Task: estimate the r²SCAN+rVV10 with HSE06 band edges result for a vertical ZrSeS/HfS2 heterostructure of monolayers.
Answer: CBO (top layer relative to the bottom layer) -0.00442 eV

Q: What does r²SCAN+rVV10 with HSE06 band edges give for WTeS on PtSe2?
A: The CBO (top layer relative to the bottom layer) is -0.261 eV.